Hg2Cd3S3Te2 [R3m, rhombohedral] was studied in LDA, where its volume equals 28.0 Å³ per atom.
Y3Sb2Bi [P-3m1, trigonal] was studied in PET-OMat-S (machine-learned potential), where its formation energy equals -1.07 eV per atom.
Within MACE-MPA-0 (machine-learned potential), Zr5B4 [R-3m, rhombohedral] is found to have a volume of 16.1 Å³ per atom.
Within PET-OMat-S (machine-learned potential), CuAg5Sn2 [Pm, monoclinic] (uniaxial strain ∥ [001]: -1.5%) (remark: doubtful: this method may have relaxed the cell to another structure than the given one) is found to have a volume of 18.7 Å³ per atom.